* the first transition state in the aqueous cleavage of the Ga-O bond of Ga(OH)F(H2O)-OGa(OH)2(H2O) (a cluster model of Ga2O3) by H3PO4, 3 further explicit waters, etchant at 1 mol/L, a path on which the metal first binds the new group; at this point: Ga-O forms: ωB97M-V/SMD//B3LYP-D4 Ga-O Wiberg bond order (bond to the leaving group) 0.50, intrinsic atomic orbital charge on the central Ga 1.39 e, intrinsic atomic orbital charge on the leaving O -0.82 e, Ga-O Wiberg bond order (forming bond) 0.12